According to HSE06 on r2SCAN geometries, a Zn atom (bonded to 4 O; 3.74 Å from the defect) at an O vacancy (charge 0; the missing O was bonded to 1 In, 1 Ga and 1 Zn; nearest metals In at 1.4 Å, Ga at 1.4 Å, Zn at 2.6 Å, Zn at 3.4 Å and Zn at 3.5 Å) in amorphous InGaZnO$_{4}$ with a low mass density of 5.24 g cm⁻³ (remark: such values missed their lab check; a learned potential made the glass) has a ⁶⁷Zn C_Q of -17.8 MHz.